Calculated properties

Q: What does r2SCAN+rVV10 give for Sc4Te4Se (#12)?
A: The 3d-projected local density of states at the Fermi level per eV per scandium atom is 0.84, the 5s-projected local density of states at the Fermi level per eV per tellurium atom is 0.003, the 5p-projected local density of states at the Fermi level per eV per tellurium atom is 0.085 and the 4p-projected local density of states at the Fermi level per eV per selenium atom is 0.028.

Q: What does r²SCAN give for Al2Cu3Ca2 (#12)?
A: The 3d-projected local density of states at the Fermi level per eV per calcium atom is 0.46, the 3d-projected local density of states at the Fermi level per eV per copper atom is 0.094 and the 3p-projected local density of states at the Fermi level per eV per aluminum atom is 0.61.

Q: What does r²SCAN give for PtV5 (#12)?
A: The 3d-projected local density of states at the Fermi level per eV per vanadium atom is 0.62 and the 5d-projected local density of states at the Fermi level per eV per platinum atom is 0.21.

Task: estimate the r²SCAN result for V2TiC3 (#12).
Answer: 3d-projected local density of states at the Fermi level per eV per titanium atom 0.33, 3d-projected local density of states at the Fermi level per eV per vanadium atom 0.95 and 2p-projected local density of states at the Fermi level per eV per carbon atom 0.15

Task: estimate the r²SCAN result for GaCoGe (#216).
Answer: 3d-projected local density of states at the Fermi level per eV per cobalt atom 1.03, 4s-projected local density of states at the Fermi level per eV per gallium atom 0.037, 4p-projected local density of states at the Fermi level per eV per gallium atom 0.29, 4s-projected local density of states at the Fermi level per eV per germanium atom 0.035 and 4p-projected local density of states at the Fermi level per eV per germanium atom 0.36

Q: What does r2SCAN+rVV10 give for CrTlTe2 (#164)?
A: The 6s-projected local density of states at the Fermi level per eV per thallium atom is 0.031, the 6p-projected local density of states at the Fermi level per eV per thallium atom is 0.10, the 3d-projected local density of states at the Fermi level per eV per chromium atom is 0.20, the 5s-projected local density of states at the Fermi level per eV per tellurium atom is 0.015 and the 5p-projected local density of states at the Fermi level per eV per tellurium atom is 0.12.

Q: What does r²SCAN give for Pd3Mn2Ge (#12)?
A: The 3d-projected local density of states at the Fermi level per eV per manganese atom is 0.24, the 4d-projected local density of states at the Fermi level per eV per palladium atom is 0.32, the 4s-projected local density of states at the Fermi level per eV per germanium atom is 0.081 and the 4p-projected local density of states at the Fermi level per eV per germanium atom is 0.67.

Task: estimate the r²SCAN result for MnMoLa2Si2C (#8).
Answer: 5d-projected local density of states at the Fermi level per eV per lanthanum atom 0.72, 4f-projected local density of states at the Fermi level per eV per lanthanum atom 0.061, 4d-projected local density of states at the Fermi level per eV per molybdenum atom 0.87, 3d-projected local density of states at the Fermi level per eV per manganese atom 0.55, 3p-projected local density of states at the Fermi level per eV per silicon atom 0.14 and 2p-projected local density of states at the Fermi level per eV per carbon atom 0.13